Relaxed structures from a DFT study of these cases:
- an O vacancy with added H near the interface of Hf0.5Zr0.5O2/SiO2 on Si(001)
- an O vacancy near the interface of Hf0.5Zr0.5O2/SiO2 on Si(001)

They can include metastable forms and reference structures, such as a clean host or a free molecule. Learned potentials proposed many of the starting structures, and made any amorphous part.

A periodic cell (H5Hf17O129Si122Zr16, charge +3), relaxed in r2SCAN:
289
Lattice="10.8885 0 0 0 10.8885 0 1.0861 -0.355 38.0228" pbc="T T T"
O 2.848 2.756 0.155
O 8.314 8.125 0.182
Si 4.035 3.872 0.336
Si 9.448 9.29 0.306
Si 2 7.08 0.438
Si 4.094 9.413 0.442
Si 1.597 1.76 0.492
Si 7.18 7.007 0.526
Si 7.498 1.807 0.626
Si 9.168 3.591 0.643
Si 0.234 8.178 1.587
Si 2.829 0.073 1.657
Si 5.669 2.801 1.703
Si 8.483 0.039 1.765
Si 8.297 5.413 1.813
Si 3.033 5.489 1.763
Si 5.626 8.234 1.777
Si 0.096 2.803 1.902
Si 4.266 1.403 3.02
Si 9.772 6.82 3.026
Si 1.526 9.562 3.037
Si 1.558 4.194 3.112
Si 7.028 9.6 3.088
Si 9.785 1.324 3.235
Si 6.927 4.136 3.191
Si 4.346 6.836 3.164
Si 5.629 0.059 4.426
Si 2.925 2.771 4.415
Si 2.912 8.221 4.42
Si 8.401 8.194 4.405
Si 0.26 -0.019 4.533
Si 8.348 2.74 4.476
Si 0.209 5.528 4.476
Si 5.649 5.499 4.569
Si 1.607 1.406 5.825
Si 6.98 1.399 5.816
Si 4.252 4.116 5.832
Si 9.733 4.126 5.808
Si 1.567 6.883 5.814
Si 7.059 6.868 5.84
Si 9.735 9.53 5.825
Si 4.283 9.574 5.797
Si 8.366 0.034 7.142
Si 2.954 0.053 7.195
Si 0.216 2.766 7.165
Si 5.634 2.765 7.172
Si 2.914 5.511 7.162
Si 8.396 5.486 7.199
Si 0.208 8.2 7.197
Si 5.663 8.225 7.17
Si 9.718 1.399 8.505
Si 6.997 4.12 8.525
Si 1.572 4.153 8.514
Si 4.294 6.849 8.524
Si 1.569 9.571 8.534
Si 7.032 9.585 8.527
Si 4.316 1.412 8.558
Si 9.751 6.847 8.566
Si 11.059 0.027 9.867
Si 5.703 0.058 9.898
Si 8.345 2.744 9.878
Si 2.957 2.822 9.867
Si 5.649 5.483 9.89
Si 11.115 5.483 9.905
Si 2.953 8.226 9.889
Si 8.375 8.224 9.902
Si 1.561 1.431 11.114
Si 9.696 4.124 11.2
Si 1.592 6.862 11.245
Si 6.998 6.859 11.235
Si 4.361 9.577 11.23
Si 7.03 1.395 11.316
Si 4.323 4.136 11.301
Si 9.704 9.588 11.299
Si 2.99 0.151 12.431
Si 11.045 2.706 12.472
Si 2.972 5.547 12.627
Si 8.369 5.511 12.569
Si 11.113 8.222 12.596
Si 8.329 0.011 12.739
Si 5.686 2.763 12.691
Si 5.689 8.207 12.654
Si 1.508 4.107 13.737
Si 1.693 9.648 13.739
Si 4.283 1.373 13.996
Si 9.779 1.378 13.99
Si 7.068 4.16 14.012
Si 9.727 6.872 13.95
Si 4.292 6.908 14.072
Si 6.981 9.529 14.176
Si 2.596 2.589 15.088
Si 10.932 5.261 15.115
Si 0.587 0.23 15.153
Si 3.294 8.752 15.184
Si 8.752 3.055 15.253
Si 5.92 5.755 15.32
Si 5.072 10.424 15.281
Si 8.214 7.898 15.455
O 1.572 1.441 15.659
O 9.858 4.168 15.796
O 7.067 6.798 15.861
H 0.79 5.9 16.229
O 2.933 3.473 16.435
O 8.16 2.37 16.638
O 2.445 8.512 16.614
O 11.231 10.265 16.55
H 5.346 -0.072 16.697
O 5.264 5.173 16.708
O 8.93 8.215 16.935
Si 1.347 9.356 17.446
Si 2.532 3.526 17.976
Si 7.938 2.81 18.153
Si 5.329 4.614 18.191
Si 9.768 7.746 18.221
O 6.46 3.441 18.328
O 1.087 4.28 18.264
O 9.965 6.134 18.271
O 11.244 8.394 18.309
O 2.196 10.278 18.489
O 2.391 2.044 18.57
O 9.252 3.658 18.654
O 3.829 4.203 18.698
Si 10.485 4.693 18.732
O 7.948 1.513 19.135
Si 2.001 0.72 19.346
O 5.853 5.706 19.279
O 8.955 8.184 19.608
O 11.281 0.81 19.701
O 6.453 10.283 19.914
O 4.043 8.119 20.067
Si 7.489 0.544 20.293
O 10.674 4.779 20.428
O 9.044 10.633 20.632
O 2.828 0.68 20.738
H 0.668 5.026 20.743
Si 6.278 5.391 20.795
Si 10.394 0.753 21.001
O 7.654 4.553 20.953
Si 8.956 8.93 21.024
Hf 5.567 8.897 21.06
O 2.963 5.921 21.341
Si 3.135 7.547 21.282
O 6.343 6.863 21.498
O 1.696 8.195 21.507
O 9.96 2.154 21.643
O 5.177 4.477 21.58
O 7.245 1.243 21.719
O 7.579 8.891 21.901
Zr 9.265 4.105 21.973
O 10.06 8.538 22.076
Si 3.716 4.739 22.174
O 11.028 0.092 22.317
O 2.827 3.397 22.285
O 5.085 10.477 22.44
O 4.102 8.057 22.524
Hf 3.144 1.101 22.601
O 9.064 5.987 22.754
Zr 0.873 9.155 23.013
O 11.058 4.463 23.176
Zr 7.476 7.194 23.339
O 2.601 10.195 23.418
Hf 6.408 0.851 23.474
O 1.551 1.831 23.576
O 4.743 1.948 23.636
O 8.728 2.915 23.768
O 3.682 5.164 23.789
Hf 10.484 1.628 23.915
O 6.844 5.309 24.011
Hf 1.849 3.825 24.233
Zr 4.506 9.26 24.185
Zr 10.399 6.109 24.339
O 5.75 7.592 24.442
O 0.755 7.799 24.524
O 6.544 10.054 24.604
O 8.826 7.644 24.787
O 10.339 -0.072 24.884
Hf 5.123 5.822 25.192
Zr 7.674 3.883 25.27
O 4.217 0.093 25.381
O 6.796 1.612 25.389
O 11.107 2.859 25.393
O 1.218 5.443 25.388
O 9.153 5.325 25.697
O 3.341 8.544 25.741
Zr 4.606 2.171 25.84
O 2.778 2.963 25.845
O 5.598 3.929 25.754
Hf 1.916 7.148 26.276
O 3.636 5.958 26.525
O 6.718 6.188 26.658
Hf 8.545 7.191 26.738
Zr 6.846 10.599 26.663
O 1.609 0.625 26.931
O 8.554 9.389 26.898
Hf 10.507 10.363 26.862
O 1.227 9.049 27.038
Zr 3.173 10.258 27.008
O 7.784 3.644 27.248
O 10.009 1.345 27.293
Hf 1.003 2.548 27.289
O 10.46 7.015 27.448
O 5.579 9.346 27.52
O 4.668 1.116 27.557
O 7.293 1.019 28.214
O 10.408 3.84 28.237
O 2.111 6.907 28.299
O 2.288 3.678 28.391
Zr 6.637 4.989 28.412
Hf 8.849 2.401 28.535
O 4.99 3.8 28.62
Zr 3.487 5.383 28.636
O 8.338 6.165 28.692
O 5.25 6.509 29.015
O 2.94 9.649 28.999
O 10.563 10.082 28.98
Hf 10.18 5.664 29.073
Zr 1.047 8.523 29.147
Zr 5.62 1.781 29.369
O 0.914 1.775 29.459
Hf 5.581 8.551 29.456
O 7.353 3.394 29.659
O 5.396 -0.244 29.987
O 3.693 1.55 30.041
O 11.092 7.032 30.214
O 7.295 8.365 30.288
O 9.267 1.791 30.415
Hf 2.303 2.953 30.364
O 2.774 5.076 30.44
Zr 10.858 0.412 30.714
Hf 3.523 10.458 30.761
O 9.655 4.625 30.886
O 4.381 8.568 31.04
O 1.114 9.395 31.017
O 5.875 2.451 31.423
Zr 7.949 3.188 31.657
O 1.916 0.9 31.771
O 1.072 3.663 31.887
Si 7.706 8.434 31.872
O 3.556 3.421 32.128
O 7.067 4.938 32.137
O 9.196 7.899 32.065
Si 10.612 4.499 32.187
Hf 11.181 7.908 32.301
O 9.901 0.016 32.424
O 2.412 7.235 32.372
O 7.476 9.944 32.385
Zr 2.573 5.199 32.642
Si 4.829 2.598 32.661
O 6.548 7.581 32.709
O 7.852 1.643 32.822
O 11.225 5.868 32.756
O 3.156 9.868 32.874
O 4.202 1.131 33.009
Si 8.424 0.165 33.102
O 4.738 5.991 33.055
Hf 4.051 7.992 33.118
Si 2.689 0.507 33.191
O 9.728 3.618 33.243
Si 6.398 5.972 33.162
O 5.432 3.322 33.981
O 11.136 8.76 34.046
O 1.856 0.802 34.49
O 2.433 5.235 34.565
O 7.185 5.88 34.573
O 8.244 0 34.71
Si 9.955 3.443 34.934
O 3.395 7.641 34.937
O 11.499 2.929 35.212
O 9.233 7.485 35.312
O 8.776 2.466 35.379
O 3.471 2.55 35.429
O 9.579 4.922 35.439
Si 5.106 2.794 35.524
Si 10.711 8.173 35.501
O 6.181 1.55 35.621
Si 1.935 1.989 35.619
Si 8.446 6.096 35.602
Si 2.417 6.494 35.604
Si 7.789 1.205 35.714
O 11.79 7.009 35.805
O 5.451 3.813 36.737
O 10.79 9.26 36.715
O 2.837 5.926 37.048
O 1.851 1.297 37.065
O 7.8 6.065 37.078
O 8.127 0.773 37.211
H 5.819 9.624 37.244
H 10.728 3.64 37.325
O 4.099 7.918 37.98

A periodic cell (H5Hf17O129Si122Zr16, charge +3), relaxed in r2SCAN:
289
Lattice="10.8885 0 0 0 10.8885 0 1.0861 -0.355 38.0228" pbc="T T T"
O 2.842 2.76 0.162
O 8.307 8.127 0.181
Si 4.03 3.874 0.331
Si 9.443 9.29 0.294
Si 1.996 7.079 0.434
Si 4.088 9.413 0.429
Si 1.592 1.762 0.499
Si 7.175 7.006 0.522
Si 7.498 1.81 0.62
Si 9.169 3.597 0.636
Si 0.232 8.185 1.58
Si 2.831 0.076 1.652
Si 5.67 2.809 1.697
Si 8.487 0.045 1.758
Si 8.299 5.418 1.81
Si 3.035 5.495 1.762
Si 5.623 8.241 1.768
Si 0.094 2.813 1.903
Si 4.267 1.411 3.011
Si 9.772 6.829 3.018
Si 1.524 9.569 3.03
Si 1.558 4.205 3.107
Si 7.027 9.61 3.076
Si 9.783 1.332 3.231
Si 6.926 4.145 3.184
Si 4.346 6.847 3.158
Si 5.632 0.072 4.417
Si 2.928 2.782 4.407
Si 2.913 8.234 4.415
Si 8.401 8.207 4.395
Si 0.263 -0.007 4.528
Si 8.349 2.752 4.471
Si 0.211 5.542 4.47
Si 5.651 5.513 4.563
Si 1.609 1.421 5.816
Si 6.98 1.413 5.808
Si 4.254 4.129 5.822
Si 9.735 4.142 5.798
Si 1.567 6.898 5.806
Si 7.061 6.884 5.83
Si 9.734 9.544 5.814
Si 4.285 9.59 5.787
Si 8.369 0.051 7.134
Si 2.959 0.072 7.187
Si 0.221 2.785 7.157
Si 5.638 2.783 7.165
Si 2.916 5.527 7.153
Si 8.401 5.505 7.191
Si 0.209 8.217 7.189
Si 5.667 8.244 7.161
Si 9.721 1.42 8.49
Si 7.002 4.141 8.513
Si 1.574 4.173 8.508
Si 4.297 6.867 8.508
Si 1.572 9.591 8.52
Si 7.034 9.605 8.518
Si 4.319 1.433 8.551
Si 9.753 6.868 8.56
Si 5.708 0.083 9.892
Si 11.065 0.052 9.852
Si 2.963 2.847 9.863
Si 8.355 2.769 9.865
Si 5.653 5.506 9.877
Si 11.119 5.507 9.901
Si 2.958 8.246 9.872
Si 8.379 8.248 9.896
Si 1.564 1.455 11.102
Si 9.7 4.147 11.194
Si 1.602 6.889 11.233
Si 6.997 6.882 11.223
Si 4.362 9.597 11.211
Si 7.038 1.428 11.302
Si 4.331 4.165 11.293
Si 9.712 9.618 11.283
Si 2.992 0.17 12.415
Si 11.059 2.735 12.467
Si 8.365 5.533 12.56
Si 2.984 5.58 12.621
Si 5.687 8.234 12.638
Si 11.124 8.255 12.578
Si 8.341 0.05 12.722
Si 5.699 2.797 12.683
Si 1.527 4.137 13.73
Si 1.694 9.679 13.736
Si 9.732 6.903 13.913
Si 4.293 1.395 13.963
Si 9.786 1.416 13.982
Si 7.064 4.197 14.022
Si 4.295 6.948 14.072
Si 6.984 9.568 14.138
Si 0.595 0.272 15.148
Si 2.627 2.615 15.075
Si 10.949 5.309 15.085
Si 8.768 3.101 15.247
Si 3.301 8.8 15.185
Si 5.925 5.81 15.335
Si 5.087 10.461 15.26
Si 8.227 7.952 15.404
O 1.588 1.48 15.638
O 9.876 4.219 15.766
O 7.09 6.852 15.829
H 0.824 5.978 16.166
O 3.029 3.457 16.424
O 8.2 2.425 16.64
O 2.469 8.591 16.626
O 11.245 10.322 16.55
H 5.371 -0.025 16.671
O 5.275 5.292 16.746
O 8.953 8.318 16.857
Si 1.355 9.417 17.459
Si 2.552 3.564 17.948
O 1.089 4.303 18.095
O 9.948 6.181 18.095
Si 9.768 7.792 18.14
Si 7.964 2.881 18.151
Si 5.34 4.684 18.215
O 6.489 3.525 18.295
O 11.242 8.438 18.287
O 2.173 10.338 18.523
O 2.401 2.101 18.593
O 9.285 3.715 18.675
O 3.835 4.256 18.686
Si 10.537 4.789 18.66
O 7.921 1.577 19.12
O 5.858 5.731 19.347
Si 2.007 0.786 19.382
O 8.926 8.219 19.515
O 11.292 0.901 19.755
O 6.444 10.306 19.888
O 4.039 8.186 20.136
Si 7.443 0.599 20.267
O 10.789 4.996 20.271
O 9.025 10.693 20.572
O 2.847 0.723 20.767
Si 6.309 5.401 20.855
Si 8.951 8.995 20.916
Si 10.347 0.82 21.011
O 7.734 4.656 21
Hf 5.581 8.961 21.109
Si 3.167 7.552 21.347
O 3.07 5.93 21.371
Zr 9.589 4.289 21.559
O 5.236 4.44 21.63
O 6.32 6.872 21.57
O 1.724 8.17 21.632
O 7.187 1.266 21.691
O 9.903 2.225 21.66
O 10.119 8.548 21.894
O 7.628 8.899 21.858
H 9.767 7.068 22.103
Si 3.765 4.729 22.203
O 10.905 0.098 22.333
O 2.866 3.385 22.327
O 9.31 6.268 22.538
O 5.118 10.522 22.482
Hf 3.208 1.111 22.628
O 4.135 8.064 22.591
Zr 0.862 9.196 23.066
O 10.877 4.348 23.262
Zr 7.391 7.25 23.379
O 2.593 10.205 23.414
O 1.53 1.801 23.538
Hf 6.551 0.94 23.558
O 4.817 1.945 23.706
O 3.708 5.147 23.817
Hf 10.426 1.555 23.948
O 8.443 2.289 24.021
O 6.982 5.324 24.003
Hf 1.833 3.748 24.226
Zr 4.546 9.289 24.184
Zr 10.393 6.031 24.426
O 0.721 7.766 24.525
O 5.764 7.596 24.552
O 6.607 10.071 24.606
O 8.831 7.553 24.807
O 10.466 -0.196 24.876
Hf 5.146 5.779 25.198
Zr 7.679 3.76 25.273
O 4.181 0.081 25.407
O 11.084 2.796 25.405
O 1.235 5.408 25.361
O 6.645 1.516 25.628
O 5.628 3.89 25.694
O 9.133 5.202 25.7
O 3.331 8.535 25.727
O 2.746 2.94 25.838
Zr 4.599 2.127 25.908
Hf 1.94 7.128 26.248
O 3.664 5.936 26.52
O 6.709 6.145 26.694
Zr 6.824 10.552 26.706
Hf 8.517 7.158 26.761
O 8.549 9.326 26.914
Hf 10.508 10.298 26.872
O 1.588 0.57 26.967
Zr 3.172 10.214 27.028
O 1.224 8.985 27.059
O 9.969 1.274 27.283
Hf 0.982 2.49 27.294
O 7.764 3.578 27.256
O 10.435 6.928 27.408
O 5.528 9.295 27.537
O 4.587 1.047 27.623
O 10.389 3.771 28.242
O 7.271 0.938 28.286
O 2.086 6.833 28.275
O 2.27 3.62 28.398
Zr 6.629 4.941 28.424
Hf 8.823 2.333 28.545
O 4.979 3.733 28.559
Zr 3.472 5.324 28.626
O 8.334 6.113 28.709
O 5.228 6.444 29.041
O 2.943 9.571 29.018
O 10.565 10.019 28.995
Hf 10.178 5.607 29.058
Zr 1.058 8.468 29.155
Zr 5.591 1.717 29.393
O 0.896 1.721 29.474
Hf 5.538 8.497 29.468
O 7.333 3.342 29.668
O 5.364 10.59 30.018
O 3.669 1.502 30.088
O 11.083 6.98 30.208
O 7.264 8.326 30.287
O 9.256 1.744 30.428
Hf 2.281 2.906 30.376
O 2.775 5.026 30.44
Zr 10.842 0.36 30.724
Hf 3.488 10.403 30.784
O 9.639 4.581 30.882
O 1.121 9.347 31.026
O 4.356 8.515 31.064
O 5.853 2.414 31.436
Zr 7.933 3.146 31.66
O 1.889 0.853 31.799
O 1.054 3.629 31.893
Si 7.686 8.395 31.867
O 3.531 3.38 32.147
O 7.054 4.898 32.144
O 9.18 7.866 32.054
Si 10.592 4.463 32.185
Hf 11.164 7.866 32.299
O 9.883 -0.033 32.435
O 2.395 7.192 32.383
O 7.457 9.902 32.392
Zr 2.554 5.16 32.647
Si 4.808 2.56 32.674
O 6.535 7.539 32.711
O 7.836 1.602 32.827
O 11.202 5.831 32.759
O 3.144 9.829 32.898
O 4.183 1.097 33.039
Si 8.404 0.124 33.108
O 4.724 5.951 33.069
Hf 4.037 7.95 33.129
Si 2.673 0.468 33.213
O 9.71 3.584 33.245
Si 6.384 5.933 33.166
O 5.419 3.292 33.986
O 11.128 8.721 34.041
O 1.844 0.767 34.515
O 2.411 5.203 34.573
O 7.172 5.847 34.579
O 8.221 -0.032 34.719
Si 9.94 3.416 34.933
O 3.376 7.61 34.948
O 11.484 2.902 35.214
O 9.22 7.46 35.31
O 8.761 2.439 35.381
O 3.456 2.531 35.44
O 9.565 4.894 35.441
Si 5.092 2.774 35.528
Si 10.7 8.147 35.497
O 6.165 1.529 35.636
Si 1.922 1.968 35.627
Si 8.434 6.07 35.601
Si 2.398 6.465 35.609
Si 7.773 1.18 35.717
O 11.771 6.981 35.819
O 5.442 3.804 36.732
O 10.782 9.247 36.702
O 1.837 1.291 37.08
O 2.825 5.908 37.057
O 7.794 6.051 37.082
O 8.119 0.757 37.217
H 5.809 9.623 37.229
H 10.738 3.651 37.322
O 4.094 7.915 37.972

A periodic cell (H4Hf17O129Si122Zr16, charge +2), relaxed in HSE06:
288
Lattice="10.8885 0 0 0 10.8885 0 1.0861 -0.355 38.0228" pbc="T T T"
O 2.843 2.741 0.189
O 8.309 8.118 0.209
Si 9.445 9.276 0.315
Si 4.027 3.855 0.355
Si 1.993 7.074 0.442
Si 1.592 1.748 0.515
Si 7.174 7.002 0.542
Si 4.082 9.406 0.46
Si 7.491 1.8 0.64
Si 9.155 3.581 0.669
Si 0.229 8.17 1.594
Si 2.822 0.066 1.675
Si 5.663 2.792 1.716
Si 8.478 0.029 1.767
Si 8.288 5.408 1.829
Si 3.025 5.482 1.765
Si 5.618 8.227 1.786
Si 0.089 2.795 1.915
Si 4.259 1.398 3.031
Si 9.766 6.816 3.032
Si 1.516 9.554 3.046
Si 1.55 4.192 3.117
Si 7.021 9.597 3.092
Si 9.775 1.315 3.24
Si 6.916 4.131 3.199
Si 4.337 6.829 3.168
Si 5.623 0.056 4.425
Si 2.918 2.77 4.413
Si 2.905 8.217 4.419
Si 8.394 8.192 4.402
Si 0.252 -0.023 4.535
Si 8.341 2.736 4.472
Si 0.203 5.526 4.476
Si 5.64 5.497 4.571
Si 1.599 1.407 5.821
Si 6.972 1.399 5.812
Si 4.242 4.114 5.831
Si 9.725 4.125 5.801
Si 1.558 6.883 5.811
Si 7.052 6.869 5.836
Si 9.724 9.529 5.823
Si 4.276 9.573 5.793
Si 8.358 0.036 7.132
Si 2.948 0.056 7.184
Si 0.209 2.768 7.154
Si 5.628 2.766 7.163
Si 2.905 5.513 7.152
Si 8.39 5.487 7.187
Si 5.657 8.228 7.159
Si 11.088 8.201 7.187
Si 4.308 1.417 8.548
Si 9.71 1.404 8.49
Si 6.991 4.124 8.511
Si 1.561 4.157 8.503
Si 4.285 6.852 8.507
Si 1.562 9.575 8.517
Si 7.024 9.589 8.515
Si 9.743 6.849 8.556
Si 11.053 0.033 9.841
Si 2.95 2.831 9.85
Si 5.697 0.065 9.881
Si 8.342 2.753 9.857
Si 5.641 5.489 9.867
Si 11.107 5.489 9.892
Si 2.947 8.231 9.866
Si 8.367 8.229 9.884
Si 1.552 1.438 11.088
Si 9.688 4.133 11.185
Si 1.588 6.872 11.225
Si 6.984 6.865 11.212
Si 4.352 9.582 11.206
Si 7.024 1.408 11.292
Si 4.315 4.15 11.279
Si 9.7 9.596 11.27
Si 2.979 0.155 12.396
Si 11.045 2.715 12.445
Si 8.353 5.521 12.544
Si 2.972 5.566 12.606
Si 5.678 8.216 12.627
Si 11.107 8.233 12.566
Si 8.328 0.024 12.702
Si 5.681 2.78 12.659
Si 1.512 4.118 13.706
Si 1.682 9.661 13.714
Si 4.277 1.382 13.943
Si 9.713 6.888 13.909
Si 9.77 1.391 13.954
Si 7.048 4.178 13.992
Si 4.284 6.934 14.059
Si 6.98 9.542 14.129
Si 0.58 0.252 15.118
Si 2.607 2.598 15.053
Si 10.92 5.274 15.058
Si 8.735 3.063 15.214
Si 3.296 8.796 15.161
Si 5.08 10.447 15.225
Si 5.915 5.786 15.309
Si 8.215 7.93 15.42
O 1.57 1.46 15.597
O 9.842 4.181 15.71
O 7.071 6.831 15.813
H 0.783 5.926 16.156
O 2.986 3.435 16.407
O 11.234 10.312 16.523
H 5.358 -0.044 16.637
O 8.158 2.378 16.599
O 2.48 8.62 16.613
O 5.273 5.237 16.709
O 8.921 8.281 16.887
Si 1.347 9.422 17.441
Si 2.523 3.552 17.934
Si 7.954 2.843 18.115
O 1.075 4.305 18.097
O 9.948 6.174 18.129
Si 5.332 4.637 18.18
Si 9.769 7.78 18.164
O 11.246 8.423 18.248
O 6.472 3.473 18.267
O 2.131 10.345 18.526
O 2.366 2.094 18.583
O 9.27 3.697 18.568
O 3.825 4.226 18.651
Si 10.512 4.761 18.668
O 7.939 1.555 19.114
O 5.848 5.692 19.301
Si 1.979 0.79 19.391
O 8.981 8.233 19.561
O 11.271 0.916 19.781
O 6.473 10.297 19.893
O 4.064 8.178 20.116
Si 7.471 0.592 20.277
O 10.732 4.915 20.277
O 9.029 10.687 20.634
O 2.836 0.738 20.763
Si 6.309 5.369 20.807
O 7.718 4.607 20.939
Si 8.982 8.968 20.985
Si 10.35 0.827 21.053
Hf 5.604 8.945 21.081
Si 3.187 7.57 21.335
O 3.084 5.952 21.383
O 6.337 6.843 21.519
Zr 9.552 4.308 21.626
O 5.227 4.44 21.606
O 1.749 8.194 21.604
O 7.182 1.269 21.689
O 9.89 2.22 21.717
O 7.619 8.845 21.878
O 10.12 8.615 22.007
Si 3.775 4.745 22.208
O 2.88 3.406 22.344
O 10.974 0.138 22.359
O 5.184 10.483 22.497
Hf 3.187 1.126 22.632
O 4.169 8.103 22.559
O 9.155 6.031 22.702
Zr 0.874 9.187 23.038
O 10.956 4.34 23.26
Zr 7.506 7.107 23.296
O 2.633 10.21 23.403
Hf 6.558 0.95 23.562
O 1.563 1.826 23.58
O 4.816 1.928 23.706
O 3.729 5.169 23.818
Hf 10.446 1.611 23.948
O 8.451 2.35 24.038
O 6.896 5.279 24.029
Hf 1.853 3.788 24.245
Zr 4.559 9.303 24.191
Zr 10.391 6.065 24.347
O 5.812 7.607 24.425
O 0.74 7.784 24.515
O 6.571 10.113 24.657
O 8.826 7.577 24.78
O 10.436 -0.123 24.901
Hf 5.17 5.828 25.191
Zr 7.673 3.792 25.283
O 4.171 0.09 25.42
O 11.103 2.827 25.427
O 1.235 5.442 25.354
O 6.649 1.549 25.624
O 9.135 5.25 25.669
O 3.357 8.551 25.722
O 5.614 3.92 25.753
Zr 4.605 2.145 25.893
O 2.763 2.954 25.866
Hf 1.948 7.142 26.236
O 3.669 5.963 26.527
O 6.709 6.19 26.688
Hf 8.531 7.165 26.726
Zr 6.841 10.58 26.712
O 8.554 9.362 26.904
Hf 10.52 10.336 26.868
O 1.596 0.589 26.978
O 1.235 9.009 27.05
Zr 3.171 10.238 27.021
O 9.991 1.307 27.318
Hf 0.996 2.517 27.302
O 7.775 3.622 27.261
O 10.423 6.973 27.454
O 5.555 9.333 27.545
O 4.587 1.097 27.619
O 7.262 0.985 28.286
O 10.396 3.806 28.266
O 2.091 6.86 28.271
O 2.272 3.664 28.413
Zr 6.623 4.963 28.402
Hf 8.825 2.372 28.548
O 4.982 3.775 28.619
Zr 3.477 5.36 28.622
O 8.317 6.123 28.7
O 5.231 6.477 29.025
O 2.949 9.585 29.007
O 10.587 10.043 28.996
Hf 10.162 5.642 29.069
Zr 1.062 8.486 29.138
Zr 5.584 1.742 29.389
O 0.922 1.748 29.494
Hf 5.55 8.528 29.468
O 7.341 3.381 29.675
O 5.356 -0.27 30.006
O 3.679 1.527 30.1
O 11.091 7.014 30.208
O 7.27 8.36 30.296
O 9.272 1.77 30.42
Hf 2.304 2.946 30.376
O 2.799 5.064 30.442
Zr 10.852 0.388 30.704
Hf 3.481 10.423 30.775
O 9.644 4.603 30.91
O 1.14 9.371 31.007
O 4.371 8.551 31.069
O 5.869 2.433 31.445
Zr 7.942 3.172 31.651
O 1.895 0.866 31.802
O 1.081 3.673 31.891
Si 7.707 8.425 31.867
O 9.2 7.9 32.043
O 3.553 3.421 32.145
Si 10.612 4.489 32.198
O 7.077 4.903 32.183
Hf 11.181 7.896 32.292
O 9.901 -0.012 32.412
O 2.415 7.22 32.389
O 7.478 9.926 32.401
Zr 2.57 5.195 32.634
Si 4.818 2.587 32.675
O 6.57 7.559 32.714
O 7.875 1.632 32.812
O 11.227 5.86 32.75
O 3.163 9.859 32.899
O 4.181 1.133 33.042
Si 8.432 0.153 33.098
O 4.752 5.989 33.07
Hf 4.055 7.978 33.129
Si 2.682 0.492 33.212
Si 6.408 5.96 33.18
O 9.754 3.606 33.267
O 5.415 3.303 34.001
O 11.123 8.731 34.047
O 1.854 0.787 34.514
O 2.442 5.237 34.555
O 7.185 5.88 34.596
O 8.251 -0.001 34.709
Si 9.965 3.431 34.95
O 3.403 7.636 34.951
O 11.505 2.915 35.248
O 9.24 7.463 35.334
O 8.788 2.45 35.387
O 3.471 2.525 35.464
Si 5.103 2.772 35.539
O 9.571 4.901 35.462
Si 10.716 8.153 35.505
O 6.191 1.54 35.627
Si 1.936 1.968 35.644
Si 8.446 6.081 35.621
Si 2.427 6.487 35.601
Si 7.797 1.197 35.717
O 11.801 6.998 35.807
O 10.791 9.233 36.725
O 5.446 3.782 36.757
O 2.838 5.926 37.05
O 1.852 1.277 37.088
O 7.802 6.057 37.096
O 8.129 0.776 37.218
H 10.707 3.628 37.348
H 5.804 9.621 37.263
O 4.086 7.917 38
